Simulation summary

CoNiAu2Sn8 intermetallic (space group I4/mmm) by MACE-MPA-0 (machine-learned potential) => compression modulus 76 GPa
Mn2VAl3 intermetallic (space group P4/mmm) by MACE-MPA-0 (machine-learned potential) (remark: without LO-TO splitting) => top zone-centre optical mode 284 1/cm
Ni4Au intermetallic (space group R-3m), at 2 GPa by DFT (r2SCAN) => calculated energy gap 0.00 eV
MgSn5 (space group P-62m) by DFT (r2SCAN) => lowest ω_opt(Γ) (< 0 if imaginary) 17.52 1/cm
Pd2AgCu3 intermetallic (space group P4/mmm) by DFT (PBEsol) => in-plane ρλ product 12.71 10⁻¹⁶ Ω m², out-of-plane (c-axis) ρλ product 13.90 10⁻¹⁶ Ω m², Poisson's ratio (Voigt–Reuss–Hill average) 0.371
Bi2AsN (space group P4/mmm) by PET-OMat-S (machine-learned potential) (remark: without LO-TO splitting) => top zone-centre optical mode 122 1/cm
orthorhombic perovskite calcium titanate by DFT (r2SCAN) => mean electronic dielectric constant ε∞ 5.641, static refractive index n(0) averaged over directions 2.375; vs measured: electronic permittivity 6.3 (perovskite), refractive index 2.34 (perovskite, mean index)
Heusler TaCo2Al, (001) biaxial strain, ε = -0.75% by EAM (force field) => elastic strain energy -0.177 meV/atom, mean biaxial stress (tension positive) 0.357 GPa
Ba2RhPd intermetallic (space group R3m) by DFT (PBEsol) => D(E) averaged from about 0.2 eV below to about 0.2 eV above EF 0.682 states/eV per atom, average vF 2.627 10⁵ m/s
Mo3PtS7Te (space group P3m1) by SCAN+rVV10 => mean atomic volume 19.2 Å3/atom
strontium palladium antimonide SrPd2Sb (space group R-3m) by DFT (r2SCAN) => phonon-limited basal-plane resistivity at room temperature 15.57 uOhm cm, c-axis electron-phonon resistivity at room temperature 238.7 uOhm cm, total EPC strength λ 0.392, electron mean free path λ (300 K) 7.375 nm
VCu3 intermetallic (space group Pm-3m) by r2SCAN+SOC => D(E) averaged from about 0.2 eV below to about 0.2 eV above EF 0.519 states/eV per atom, maximum local spin moment 2.349 Bohr magnetons, magnitude of the largest atomic orbital magnetic moment 0.012 Bohr magnetons